## AgGaTeSe (space group #24), mobile holes (h⁺)
r²SCAN with spin–orbit coupling results
remark: The undoped crystal's own electrons and holes change the coefficient by 10 μV/K or more up to 10¹⁸ per cm³ at 900 K, and the second set's often at heavier doping and lower temperature too. Those values hang on the gap, and on giving electrons and holes the same relaxation time. r2SCAN usually makes a gap too narrow. HSE06 gives these bands a gap of 1.18 eV
maximum S²σ/τ at 300 K for abs(S) ≥ 100 μV/K: 6.2 ×10¹⁰ W/(m K² s)